Simulation summary

Task: estimate the DFT-HSE06 result for a nearest-neighbor La_Hf–H_i pair in monoclinic hafnium dioxide (P2_1/c, No. 14) (charge -1, spin 1/2, about C1 symmetry, nucleus: Hf with 7 O at 2.07 to 2.27 Å, 3.15 Å from the atom with the most spin) (remark: hardly checked against measurements for such a metal; this charge is never the stable one; the orbital term is left out, and may be large; the isotropic part lacks core polarization).
Answer: isotropic hyperfine coupling constant of ¹⁷⁷Hf -19.9 MHz and ¹⁷⁷Hf anisotropic hyperfine parameter b (A∥ = a + 2b) 6.60 MHz